{"formula": "perovskite cell of 8 SrZrO3 units with co-substitution of 1 Sr by Na and 1 O by F", "case": "lowest arrangement found, stress-free, space group Pm, pseudocubic axes a ≤ b ≤ c, single domain at 0 K and fixed strain", "xc": "r²SCAN+rVV10 with PBEsol's Born charges and ε∞", "remark": "not checked against measurements; the cell is polar, so this may be a frozen ferroelectric's response; its force constants are noisier than usual", "polarization induced by 1 MV/cm (along a, in the softer sense) [μC/cm²]": 3.04, "energy density stored at 1 MV/cm (along a, in the softer sense) [J/cm³]": 1.53}
{"formula": "RP-type layered perovskite Ca4Zr3O10", "case": "(001) film at +2% biaxial strain, space group Pc, the ideal Ruddlesden-Popper cell's axes a ≤ b, single domain at 0 K and fixed strain", "xc": "LDA", "remark": "not checked against measurements; the Ruddlesden-Popper cell can't hold tilts that may lower it; r2SCAN+rVV10 missed a lab check of how strain shifts anatase's soft mode", "polarization induced by 1 MV/cm (normal to the film, in the softer sense) [μC/cm²]": 1.92, "energy density stored at 1 MV/cm (normal to the film, in the softer sense) [J/cm³]": 0.96}
{"formula": "rutile TiO2 supercell (8 formula units) with 1 Ga and 1 P substituting for Ti atoms", "case": "lowest arrangement found, stress-free, space group Cm, the ideal rutile cell's axes a ≤ b, single domain at 0 K and fixed strain", "xc": "r²SCAN+rVV10 with PBEsol's Born charges and ε∞", "remark": "this method missed its lab check; functionals give different space groups; the cell is polar, so this may be a frozen ferroelectric's response; its force constants are noisier than usual; undoped rutile TiO2 comes out much too soft", "polarization induced by 1 MV/cm (along b, in the softer sense) [μC/cm²]": 7.49, "energy density stored at 1 MV/cm (along b, in the softer sense) [J/cm³]": 3.49}